## IrTaO4 [Fdd2]
HSE06 hybrid DFT results
calculated least direct gap: 2.36 eV
calculated band gap with spin-orbit coupling: 2.19 eV
density: 10.74 g/cm³
energy above competing phases: 44 meV/atom

## monoclinic CuNi₅Nb₂(100) surface [Pm], no spin
r2SCAN meta-GGA results
surface energy: 2.5 J/m²

## MgCdTe2 [I-42d]
r2SCAN meta-GGA results
bulk modulus: 39 GPa

## orthorhombic Mn₅O₈ [Pmn2₁]
r2SCAN+U results
energy of formation: -2.0 eV per atom

## Co2PtGe4As2 [P21/c], (100) surface
r2SCAN meta-GGA results
surface energy: 1.1 J/m²

## orthorhombic Al₄InSb₅ [Imm2]
HSE06 hybrid DFT results
calculated band gap: 1.6 eV

## AgScS2 [I-42d]
r2SCAN meta-GGA results
net moment: 0.0 μB per atom

## rhombohedral RbSbO₃(0001) surface [R3̄]
r2SCAN+rVV10 results
ionization potential: 3.8 eV

## trigonal ZrBeN₂ [P3m1]
HSEsol results
calculated least direct gap: 3.61 eV
calculated band gap with spin-orbit coupling: 2.99 eV
density: 5.14 g/cm³
energy above competing phases: 195 meV/atom

## La2Y5Hf6N15 [C2/m], (001) surface
r2SCAN meta-GGA results
surface energy: 1.7 J/m²

## Th2Ni11Zn6 [R-3m], (11-20) surface, no spin
r2SCAN meta-GGA results
surface energy: 1.6 J/m²

## orthorhombic SnCsCl₃ [Pnma]
r2SCAN+rVV10 results
energy of formation: -1.7 eV per atom

## rhombohedral ErNdB₂N₄ [R32]
r2SCAN meta-GGA results
density: 7.00 g/cm³

## triclinic Th₃Cu₂S₇ [P1]
r2SCAN meta-GGA results
net moment: 0.0 μB per atom

## trigonal Sc₂CI₂ [P321], no spin
r2SCAN+rVV10 results
volume: 24 Å³ per atom

## monoclinic AsTe₂ [C2]
r2SCAN+D4 results
energy of formation: 0.0 eV per atom

## tetragonal CdBe₂Ge₅As₂Te₂ [P4̄m2]
r2SCAN+rVV10 results
density: 5.35 g/cm³
energy above competing phases: 46 meV/atom
cohesive energy: 3.58 eV/atom

## Y2Th4SnSe12 [C2/m]
r2SCAN meta-GGA results
bulk modulus: 21 GPa

## tetragonal Rh₄BaSi₃ [P4/mmm]
r2SCAN meta-GGA results
energy of formation: -0.9 eV per atom

## cubic ThS(100) surface [Fm3̄m]
r2SCAN+rVV10 results
work function: 2.2 eV
experiment: ThS (Fm-3m): work function = 3.4 eV (Richardson value, A = 100 A/cm2K2, thermionic emission)

## alpha-MnSO₄
r2SCAN+U results
bulk modulus: 68 GPa

## hexagonal Ni₉Re₂W [P6₃/mmc]
r2SCAN meta-GGA results
energy of formation: 0.1 eV per atom

## monoclinic ZnGeI₂Br₄ [C2/c]
HSE06 hybrid DFT results
calculated band gap: 3.6 eV

## rhombohedral W₂TaTiC₄ [R3̄m]
GGA-PBEsol results
energy of formation: -0.5 eV per atom

## trigonal Al₂MgTe₄ [P3̄m1]
r2SCAN meta-GGA results
density: 4.37 g/cm³
energy above competing phases: 37 meV/atom
cohesive energy: 3.25 eV/atom

## tetragonal PdNiBaGe₂(001) surface [I4̄m2], slab: large
r2SCAN meta-GGA results
adsorption energy of H by r2SCAN: 0.06 eV

## LaSi2N3Cl2 [R32]
a fit to the RPA's screening (on r2SCAN's bands) results
inverse range of the screening: 1.29 Å⁻¹

## tetragonal W₆BaO₁₂ [I4/m]
r2SCAN meta-GGA results
largest atomic moment: 0.43 μB
magnetisation: 0.00 T
lead of parallel spins over the best other order: -19 meV per magnetic atom

## AgAl2O4 [P21/m]
GGA-PBEsol results
volume: 11 Å³ per atom

## monoclinic GdCe₄Rb₇S₁₂ [P2/m]
r2SCANh results
calculated band gap: 1.0 eV

## LaTiTaO6 [P-31m], (10-12) surface
r2SCAN meta-GGA results
ionization potential: 6.8 eV

## monoclinic HfCe₃O₈ [C2/c]
HSE06 hybrid DFT results
calculated band gap: 3.4 eV